Compound	Space group	Case	Method	Remark	Result
Ni5Pd	#189	-	GGA-PBEsol	-	cell volume per atom 11.2 Å3/atom
NbScP (010) surface	#62	3.5 Å slab	GGA-PBEsol	-	work function φ 3.27 eV
As2S5	#15	Sn on the As site, sublattice concentration 1/8	LAK	-	total spin moment ms of the cell 1 μB; largest single-site spin moment (m_max) 0.277 μB
NbAlO4	#216	-	HSE	-	calculated largest eigenvalue gap in the neighborhood of the Fermi level 6.577 eV; calculated energy of the lowest unoccupied state relative to the highest occupied state 6.577 eV
Ga2Ca3P4	#15	-	HISS	-	calculated largest eigenvalue gap in the neighborhood of the Fermi level 2.012 eV; calculated energy of the lowest unoccupied state relative to the highest occupied state 2.012 eV
Ga2PtZr (001) surface	#62	4.9 Å slab	GGA-PBEsol	-	electronic DOS in a window of about ±0.2 eV centered on the Fermi energy 0.583 states/eV per atom
In4Ag15Sb	#123	-	r²SCAN	-	electronic DOS in a window of about ±0.4 eV centered on the Fermi energy 0.287 states/eV per atom
Cd5S3Se2	#5	neutral vacant Cd site (site 1 of 3), 30-site supercell, all Δμ = 0 relative to the elemental phases	GGA-PBEsol	-	formation enthalpy 3.38 eV
r-BN	R3m	neutral B-on-N antisite, 64-atom cell, B-rich	SevenNet-0 (machine-learned potential)	doubtful: it includes the strain energy of another functional's geometry	formation enthalpy 4.57 eV
InPd9Nb2	#123	Cd on the Pd site (site 4 of 4), sublattice concentration 1/18	GGA-PBEsol	-	substitutional energy 1.30 eV
Mo3Zr3N4	#155	neutral interstitial H atom, 40-atom host supercell	HSE	-	electronic DOS in a window of about ±0.4 eV centered on the Fermi energy 0.382 states/eV per atom
Pd2Ti3 (110) surface	#123	4.0 Å slab	r²SCAN	-	E_surf 1.83 J/m2
Cu8In	I4/mmm	(110) surface, 11.0 Å film	r²SCAN	-	work function φ 4.43 eV
D024 TiPt3	P63/mmc	La substituting for Ti (site 2 of 2), 1 in 8	r²SCAN	-	electronic DOS in a window of about ±0.4 eV centered on the Fermi energy 0.444 states/eV per atom
Au3BaGe	#12	Zn on the Au site (4-fold site), sublattice concentration 1/18	r2SCAN+rVV10	-	electronic DOS in a window of about ±0.4 eV centered on the Fermi energy 0.361 states/eV per atom
WSiGe	#38	-	r²SCAN	-	calculated density 10.85 g/cm3; mean nearest-neighbor separation 2.614 Å; unit-cell edge length a 4.276 Å; cell length b 3.254 Å; c 12.52 Å; mean interatomic distance between silicon and its 10 nearest neighbouring atoms 2.688 Å
Al6Pt2CaSr	#38	-	r²SCAN	-	calculated density 5.585 g/cm3; mean nearest-neighbor separation 2.641 Å; unit-cell edge length a 6.087 Å; cell length b 6.084 Å; c 10.91 Å; mean interatomic distance between strontium and its 16 nearest neighbouring atoms 3.385 Å
In5NP2Sb2 (11-20) surface	#160	4.2 Å slab	HSE	-	calculated minimum direct energy gap 2.139 eV
PdRhAs	#189	-	MACE-MPA-0 (machine-learned potential)	-	polycrystalline shear modulus in the Voigt-Reuss-Hill approximation 40.75 GPa; isotropic Young's modulus in the Voigt–Reuss–Hill (VRH) scheme 113.9 GPa; elastic stiffness coefficient c11 246.0 GPa; elastic stiffness coefficient c12 177.2 GPa; elastic stiffness coefficient c13 157.1 GPa; elastic stiffness coefficient c33 208.2 GPa
SbAs3Se8	Cm	-	LDA	-	direction-averaged hole mass mh (harmonic mean) 0.242 m₀
pyrite-type SiN2 (001) surface	-	8.9 Å slab	HSEsol	-	calculated bandgap energy 4.77 eV
Au3SrGe	#12	neutral antisite Au on the Ge sublattice, 30-site supercell, all Δμ = 0 relative to the elemental phases	GGA-PBEsol	-	formation enthalpy 0.61 eV
Al3YC3	#194	Pb on the Al site (3-fold site), sublattice concentration 1/18	r²SCAN	doubtful	substitutional energy 4.90 eV
Hf5Si3	P63/mcm	Sn substituting for Si, 1 in 18	HSE	doubtful: it includes the strain energy of another functional's geometry	substitutional energy 1.30 eV
vacancy-ordered double perovskite SnRb2Br6	#225	-	r²SCAN	-	direction-averaged optical dielectric constant 3.210; direction-averaged n(0) 1.792; double refraction (ne − no) 0.000
CuRuTa	#107	-	r²SCAN	-	unit-cell edge length a 3.235 Å; c 8.297 Å
La2Au6Al	P-3m1	(11-20) surface, 9.4 Å film	WC	-	calculated bandgap energy 0.00 eV
In3Hf2Mg	#123	-	LAK	doubtful: it includes the strain energy of another functional's geometry	ΔEf -0.10 eV/atom
BaCaCdAsBi	#36	-	HSE	-	ΔEf -0.99 eV/atom
NbScSi	#129	neutral vacant Sc site, 24-site supercell, all Δμ = 0 relative to the elemental phases	BEEF-vdW	doubtful: it includes the strain energy of another functional's geometry	formation enthalpy 3.42 eV
ZnIrMg4	#87	Ag on the Ir site, sublattice concentration 1/10	HSE	-	electronic DOS in a window of about ±0.4 eV centered on the Fermi energy 0.359 states/eV per atom
T′-Ni3La4O8	-	-	r²SCAN	doubtful: two programs disagree under PBEsol	electronic DOS in a window of about ±0.4 eV centered on the Fermi energy 0.192 states/eV per atom